Calculated properties

crystal, space group, functional, work function Φ [eV]
Ir₅Si₄(0001), R3̄m, r2SCAN meta-GGA, 5.5